Within r2SCAN meta-GGA, Mn replacing Si at the (101) twin boundary in C54-phase TiSi2 (most stable site, one solute atom per 0.80 nm², with a the shortest axis and c the longest) is found to have a d_min(Mn-Si) at the Mn solute of 2.48 Å, a d_min(Mn-Ti) at the Mn solute of 2.67 Å, a Bader partial charge of the Mn impurity atom of 0.15 e, a μ_Hirshfeld(Mn solute) of 3.28 μB and a V_Voronoi of the Mn solute of 13.8 Å³.